Computed values

| formula | case | theory | remark | result |
|---|---|---|---|---|
| the aqueous cleavage of the Si-Ge bond of SiH2F-GeH3 (a cluster model of SiGe) by F⁻ | 3 further explicit waters, etchant at 1 mol/L, associative path | DLPNO-CCSD(T)/CBS//B3LYP-D4 plus ωB97M-V/SMD solvation | this method missed its lab check; ωB97M-V's barriers for Ge and SiGe are far above those from measured etch rates | Gibbs free energy barrier at 25 °C (largest rise from the reactants or any preceding minimum) 34.9 kJ/mol; log10 of the Eyring rate constant per bond (s⁻¹) at 25 °C and 1 M etchant 6.7 |
| the aqueous cleavage of the Ge-Ge bond of GeH2(GeH3)-GeH3 (a cluster model of germanium) by water | 2 further explicit waters, in pure water, direct path with no adduct | ωB97M-V/C-PCM//B3LYP-D4 | this method missed its lab check; ωB97M-V's barriers for Ge and SiGe are far above those from measured etch rates | Gibbs free energy barrier at 25 °C (largest rise from the reactants or any preceding minimum) 194.2 kJ/mol; log10 of the pseudo-first-order Eyring rate constant per bond in s⁻¹ at 25 °C in pure water -21.2 |